DFT results

TaPO5 in P4/nmm | DD-r2SCANH | calculated bandgap energy: 6.48 eV
Hf2NbVN4 in Cm, (010) facet, 7.8 Å thick film | r2SCAN+D3(BJ) | calculated bandgap energy: 0.00 eV
CoNiAl3 in P3m1 | r2SCAN | crystal density: 4.922 g cm⁻³ | mean distance to the closest neighbouring atom: 2.409 Å | average distance between Co and its 11 nearest neighbours: 2.516 Å | average distance between Ni and its 11 nearest neighbours: 2.528 Å
ordered CoGa0.5Al0.5 in Fm-3m, (110) facet, 6.0 Å thick film | HSE06 | N(E) within ~0.2 eV of E_F: 0.349 states/eV per atom
barium triselenide (BaSe3) in Cmcm, (001) facet, 8.8 Å thick film | vdW-DF3-opt1 (remark: doubtful: it includes the strain energy of another functional's geometry) | surface energy per unit area: 0.34 J m⁻²
Al5Si in P31m, Ga-for-Si substitution (Ga_Si), 1 of 12 replaced | r2SCAN (remark: doubtful: the k-mesh, or the interpolation on it, may be too coarse) | unit-cell parameter a: 4.891 Å | length of lattice vector c: 4.530 Å | mean dopant-site bond length (CN = 12): 2.840 Å
zircon-type LuCrO4, neutral vacancy on the O sublattice (V_O), periodic cell with 36 atoms | r2SCAN | average outward movement of the atoms coordinating the defect site: 0.117 Å | displacement d_max of the most displaced host atom: 0.272 Å
Au6MgCu7 in Amm2 | r2SCAN | N(E) within ~0.4 eV of E_F: 0.283 states/eV per atom
Ca2MnI6, Br-for-I substitution (Br_I) in a sheet, 1 of 24 replaced | r2SCAN | substitution energy: -0.58 eV
B3Si in Imma, Fe-for-B substitution (Fe_B) (site 2 of 4), 1 of 48 replaced | r2SCAN+rVV10 | net spin magnetisation per cell: 1 μ_B | maximum atom-resolved spin moment: 0.998 μ_B
Sr2CaP4 in Fdd2 | TASK | m_e*: 0.86 mₑ
PuRh2Si2 in I4/mmm, Ga-for-Si substitution (Ga_Si), 1 of 10 replaced | r2SCAN (remark: not the ground state) | N(E) within ~0.4 eV of E_F: 0.797 states/eV per atom | spin polarization near E_F: 50.09 % | net spin magnetisation per cell: 26.84 μ_B | maximum atom-resolved spin moment: 5.086 μ_B
MoRu4Co in P-6m2, (11-20) facet, 6.7 Å thick film | r2SCAN+rVV10 | workfunction: 4.39 eV
TiPt in P4/mmm, (110) surface, 17.7 Å film | r2SCAN+SOC | workfunction: 4.31 eV
YB6 in Pm-3m, Cr substituting for Y, 1 in 4 | r2SCAN | unit-cell parameter a: 4.106 Å | relative change in volume per atom: 1.147 %
Mg2Cd2Zn4Te3Se5 in Pm | PBEsol | calculated bandgap energy: 0.44 eV